Simulation summary

Calculations on Co substituting for Ni (next to 4 Mn, 4 Ni and 4 Pt) in Mn2FePt3Ni6 (space group P4/mmm) (1 in 24) with PBEsol yield a density of states within about 0.4 eV of the Fermi level of 0.962 states/eV per atom, a spin polarisation near the Fermi level of -5.49 %, a net spin moment of the cell of 58.81 μB and a largest spin moment on one atom of 3.359 μB.